Computed values

With HSE06, we obtain for the Si-Si pair (Si_Al–Si_Al) in rhombohedral lanthanum aluminate (space group R-3c) (remark: shallow levels aren't counted) a sole stable charge state q of 2 e.